Compound & Space group & Method & Remark & Formation enthalpy [eV/atom] & lab value \\
\hline
CaAl$_{2}$SnO$_{6}$ & R3, rhombohedral & SevenNet-0 (machine-learned potential) & - & -2.59 & - \\
GaAl$_{2}$BP$_{4}$ & Amm2, orthorhombic & LDA & - & -0.36 & - \\
TaCo2Al & Fm-3m & WC & - & -0.48 & - \\
Ta$_{2}$Al & P$\bar{6}$2m, hexagonal & RPA@r2SCAN & - & -0.07 & Ta2Al (P42/mnm): formation enthalpy = -34.2 kJ/mol (298 K, Knudsen effusion mass spectrometry) \\
V$_{2}$MoRe & F$\bar{4}$3m, cubic & HSE06 & - & -0.33 & - \\
V$_{6}$RhNi & Pm$\bar{3}$, cubic & SCAN+rVV10 & - & -0.31 & - \\
AuGaSe$_{2}$ & P1, triclinic & HSE06+D3(BJ) & doubtful: it includes the strain energy of another functional's geometry & -0.25 & - \\
Ag$_{2}$ScBO$_{4}$ & I$\bar{4}$, tetragonal & RPA@r2SCAN & - & -1.94 & - \\
ScGa$_{2}$AlSb$_{4}$ & C2/m, monoclinic & HSE06 & - & -0.18 & - \\
ordered MoS$_{1.5}$Se$_{0.5}$ & Pm, monoclinic & LDA & doubtful: it includes the strain energy of another functional's geometry & -0.82 & - \\
Cd$_{3}$Zn$_{4}$Te$_{7}$ & R3m, rhombohedral & PET-OMat-S (machine-learned potential) & - & -0.45 & - \\
Li2HfWO6 & R-3 & PBEsol & - & -2.63 & - \\
ordered CaHf$_{0.5}$Zr$_{0.5}$O$_{3}$ & C2/m, monoclinic & HSE06 & - & -3.38 & - \\
TiW$_{2}$ & Fd$\bar{3}$m, cubic & PBEsol & - & 0.05 & - \\
ZnTl2SiP4 & I-42m & r2SCAN & - & -0.09 & - \\
NaAlVO$_{4}$ & I$\bar{4}$, tetragonal & LDA & - & -2.66 & - \\